DFT results

A (110)-oriented surface of MgNiO6Si2 (P21/c, #14) was studied in r²SCAN+U, where its ionization energy equals 7.18 eV.
A (11-22)-oriented surface of AsLaO6Si (P312, #149) was studied in r²SCAN, where its ionization energy equals 6.73 eV.
A (011)-oriented surface of AgCs2S4V (Fddd, #70) was studied in r²SCAN+rVV10, where its ionization energy equals 4.38 eV.
Within r²SCAN, a (310)-oriented surface of O6SbSr2V (Pna21, #33) is found to have an ionization energy of 4.30 eV.
Within r²SCAN, the (111) surface of BaHf4N6 (Cmmm) is found to have an ionization energy of 3.64 eV.
A (110)-oriented surface of BaCuInS3 (Pna21, #33) was studied in r²SCAN+rVV10, where its ionization energy equals 4.15 eV.
Within r²SCAN+rVV10, a (131)-oriented surface of Ca2LiMg2S6Y (C2/m, #12) is found to have an ionization energy of 5.38 eV.
Within r²SCAN+U+rVV10, the (001) surface of WSiO5 (P4/n) is found to have an ionization energy of 8.88 eV.
Within r²SCAN, the (010) surface of ZnMoSi2N4Cl2 (Pc) is found to have an ionization energy of 5.44 eV.
Within r²SCAN, a (001)-oriented surface of high-barium disilicate is found to have an ionization energy of 4.87 eV.
A (001)-oriented surface of silver indium sulfide (AgInS2) (P-4m2, #115) was studied in r²SCAN+rVV10, where its ionization energy equals 5.47 eV.
A (010)-oriented surface of AlGaSb2 (Pmn21, #31) was studied in r²SCAN+rVV10, where its ionization energy equals 4.90 eV.
Within r²SCAN, a (111)-oriented surface of GaIn3O6 (Ia-3, #206) is found to have an ionization energy of 6.41 eV.
Within r²SCAN+rVV10, a (010)-oriented surface of CdCsSe3Y (Cmcm, #63) is found to have an ionization energy of 3.33 eV.
Within r²SCAN, the (010) surface of Ca9Ge2S8 (Cm) is found to have an ionization energy of 3.29 eV.
Within r²SCAN+rVV10, a (210)-oriented surface of CdS4Zn3 (Pmn21, #31) is found to have an ionization energy of 6.21 eV.
Within r²SCAN, a (0001)-oriented surface of potassium tetratungstate (K2W4O13) (P-3, #147) is found to have an ionization energy of 7.06 eV.
Within r²SCAN+rVV10, a (100)-oriented surface of CdS2 (P21/c, #14) is found to have an ionization energy of 5.24 eV.
Within r²SCAN, the (11-1) surface of Li3BiZn2O6 (C2/m) is found to have an ionization energy of 6.47 eV.
Within r²SCAN, a (100)-oriented surface of nickel ferrite (NiFe2O4) (I-42d, #122) is found to have an ionization energy of 4.97 eV.
A (010)-oriented surface of La2NSb (C2/c, #15) was studied in r²SCAN+rVV10, where its ionization energy equals 3.80 eV.
Within r²SCAN+rVV10, a (0001)-oriented surface of boron nitride (BN) (P63/mmc, #194) is found to have an ionization energy of 5.75 eV.
The (10-10) surface of NaLiTlMgSbSe4 (P63mc) was studied in r²SCAN, where its ionization energy equals 4.55 eV.
A (101)-oriented surface of AgBr4Cl2Cs2Y (I4/mmm, #139) was studied in r²SCAN+rVV10, where its ionization energy equals 6.15 eV.